First-principles data

O-site vacancy in amorphous quaternary In–Ga–Zn–O, In:Ga:Zn = 1:4:1, site average by r²SCAN (remark: a learned potential made the glass; not checked against measurements; the RPA puts such levels lower in energy; some of its traps are shallow in r2SCAN, and may ionise in a larger cell) → depth of the ε(+2/0) transition level below the CBM, after any downhill hop at each charge -0.10 eV
a single Bi adatom at a B step (with a triangular microfacet) of Ir(111) by transition-state theory on PBEsol with r2SCAN+rVV10's prefactor (remark: the same calculation in r2SCAN+rVV10 missed its lab check on barriers) → Γ_hop per path on the terrace at 25 °C 1.1e+08 s⁻¹, Γ_hop per path on the terrace at 100 °C 7.3e+08 s⁻¹, Γ_hop per path on the terrace at 250 °C 6.5e+09 s⁻¹, Γ_hop per path on the terrace at 400 °C 2.2e+10 s⁻¹
MgO (Fm-3m), vacancy–Ga defect pair (V_O–Ga_Mg), charge -1, atom: Mg with 5 O at 2.10 to 2.14 Å, 2.1 Å from the defect by r2SCAN ΔSCF (remark: such values missed their lab check, which had only other elements; the frozen core may make Mg's shifts 10 to 20% too large) → initial-state component of the magnesium 2p XPS chemical shift, referenced to the defect-free host -0.52 eV
ordered Ga0.125Al0.875N (Cm), Pd at the Ga position (Pd_Ga), ordered phase of the alloy by DD-RSH-CAM → nearest-neighbour Pd–N distance, charge state +2 1.94 Å, Δr(Pd) from the lattice site, q = +2 0.09 Å, nearest-neighbour Pd–N distance, charge state +1 1.97 Å, Δr(Pd) from the lattice site, q = +1 0.06 Å, nearest-neighbour Pd–N distance, charge state 0 2.07 Å, Δr(Pd) from the lattice site, q = 0 0.01 Å
IrSi (Pnma), Pt solute, chemical-potential range limited by precipitation of the pure elements or by vacancies forming spontaneously, without other compounds as competing phases by optB86b-vdW on r2SCAN geometries (remark: not checked against measurements) → activation energy for interstitial diffusion at equilibrium under Ir-rich conditions, referenced to the most stable site 3.63 eV, activation energy for interstitial diffusion at equilibrium under Si-rich conditions, referenced to the most stable site 4.93 eV
solid Tl(acac), molecular crystal, space group Iba2, 4 formula units per primitive cell by rev-vdW-DF2 (remark: this method missed its lab check on differences between like compounds; the molecule's bonding changes as it leaves the crystal; this functional's sublimation energies depend on the pseudopotentials) → sublimation energy at 0 K without ZPE 102.7 kJ mol⁻¹, Δ_subH at 298 K 97.7 kJ mol⁻¹, static sublimation energy without molecular relaxation 120.3 kJ mol⁻¹, ΔE_intra (crystal conformation → relaxed gas-phase conformation) -17.7 kJ mol⁻¹
2×1-reconstructed Si0.5Ge0.5(100) with one H on each dimer atom, modified by adding O at 6.5 per nm², recoil ejection of SiO from the surface, outward-normal kick to the whole SiO group incl. shared ligands, 1 Si-Ge, 2 Si-O and 1 O-Si bonds to the surface, Si 2.45 Å below the highest atom, 1.22 nm² cell, 0 K, one trajectory, 17.73 eV recoil by r2SCAN molecular dynamics → greatest atomic displacement in the substrate at the instant the recoiling SiO escapes 1.28 Å
polar orthorhombic HfO2 (Pca21), Ta at the Hf position (Ta_Hf), charge -2, spin 1/2, about C1 symmetry, nucleus: Ta with 6 O at 2.06 to 2.37 Å, part of the defect and with the most spin by DD-PBE0 on HSE06 geometries (remark: this charge is never the stable one; the electron may be partly the host's own) → local spin population from Voronoi analysis 0.626 electrons